Formula  Symmetry  Theory  Remark  net magnetization [μ_B/atom]
GaNiPtRe  F-43m  GGA-PBE  not the ground state  0.2